At the BEEF-vdW level, AgBi2Sc3Se8 (R3m) shows a volume of 28.7 Å³/atom.

According to HISS, HgCdTe2 (Pmm2) has a volume of 34.7 Å³/atom.

At the rVV10 level, ReNb2ZrS8 (P3m1) shows a volume of 20.4 Å³/atom.

According to r²SCAN, W2SrBaO8 (I-4) has a volume of 15.8 Å³/atom.

According to r²SCAN, In2ScLaN4 (C2/m) has a volume of 13.9 Å³/atom.

At the GGA-PBEsol level, NiRbSe2 (I-4m2) shows a volume of 24.5 Å³/atom.

According to rVV10, Hf2BC (Amm2) has a volume of 12.5 Å³/atom.

At the rev-vdW-DF2 level, Al3InAsSb3 (Amm2) shows a volume of 29.9 Å³/atom.

At the rVV10 level, LiS8 (C2/m) shows a volume of 21.4 Å³/atom.

At the GGA-PBEsol level, Hf4Ta2Nb2SiGe3 (C2) (remark: doubtful: it relaxed to a cell whose proportions differ from the given one's by over 8%) shows a volume of 17.7 Å³/atom.

At the PET-MAD-S 1.6 (machine-learned potential) level, GaTaHfC (P-3m1) (-0.5% biaxial strain parallel to (11-20)) shows a volume of 15.1 Å³/atom.

According to HSE, Ca4N2ClI (R-3m) (+2.4% biaxial strain parallel to (11-20)) has a volume of 21.7 Å³/atom.